DFT results

[DFT (PBEsol)] PdNi2Sn (Fm-3m): enthalpy of formation = -0.3 eV/atom
[SCAN] ordered In0.5Ga0.5S0.25Se0.75 (P3m1), biaxial ε∥ = -2%, (0001) plane: harmonic mean of the directional hole effective masses = 0.440 mₑ
[r2SCAN meta-GGA] Sc2InAl2N5 (R-3m): average electron effective mass = 0.46 mₑ
[DFT (PBEsol)] TaSiC2 (P6_3mc): average volume per atom = 12 Å3/atom
[PBEsol+D3] magnesium chloride (P4_2/mnm): harmonic mean of the directional hole effective masses = 1.391 mₑ
[r2SCAN meta-GGA] potassium fluoride (Fm-3m), biaxial ε∥ = +0.8%, (001) plane: wavenumber of the lowest-lying optical phonon at the Brillouin zone centre (negative if imaginary) = 184.7 cm⁻¹
[r2SCAN+D3(BJ)] NdAuCd (P6_3/mmc) (remark: doubtful: the run may have ended in a false, metastable or unconverged electronic or spin state): density of states N(E) averaged over approximately EF ± 0.2 eV = 0.883 states/eV per atom, spin polarization P close to the Fermi level = 28.64 %, maximum local spin moment = 2.894 Bohr magnetons
[SevenNet-0 (machine-learned potential)] Co3PtSiGe (Pm): shear modulus (VRH average) = 34.23 GPa, VRH-averaged elastic modulus E = 96.71 GPa
[DFT (PBE)] TiMo3N2 (Imm2), -1% biaxial strain in the (001) plane: largest Mo–ligand distance in the first coordination shell = 2.140 Å, strain perpendicular to the (001) plane = 0.827 %
[WC] NbTiCSi (P4/mmm), at 1.5 GPa: computed energy gap = 0.0 eV
[r2SCAN meta-GGA] rock-salt RbBr (Fm-3m): average electron effective mass = 0.39 mₑ
[PET-OMat-S (machine-learned potential)] YSbGa4Al2N8 (I-4m2): average volume per atom = 13 Å3/atom